We ran DFT-PBEsol on AlFe4Si3 (P4/mmm) and found that its computed E_gap is 0.00 eV.

When O6SnV2 (C2/c) is calculated with DFT-HSE06, the computed E_gap is 0.87 eV.

When AgCo3NbNi (R3m) (under 4 GPa pressure) is calculated with DFT-HSE06, the computed E_gap is 0.00 eV.

When Cr7V (P4/mmm) is calculated with DFT-r2SCAN, the computed E_gap is 0.00 eV.

We ran rev-vdW-DF2 on dolomite (C2CaMgO6) and found that its computed E_gap is 5.01 eV.

When F6MoSb (P-3) is calculated with DFT-r2SCAN (remark: not the ground state), the computed E_gap is 1.95 eV.

We ran MS1 on C6H12Bi2O8 (P-1) and found that its computed E_gap is 2.21 eV.

When C20H24N4O10 (P-1) (under 1.5 GPa pressure) is calculated with CAM-B3LYP, the computed E_gap is 5.92 eV.